{"formula": "Ni2Nb5", "sg": "I4/mmm", "xc": "DFT (PBEsol)", "bulk modulus [GPa]": 194}
{"formula": "CuCsAs", "sg": "C2/m", "case": "biaxial ε∥ = -1%, (100) plane", "xc": "HSE12s", "computed band gap [eV]": 0.0}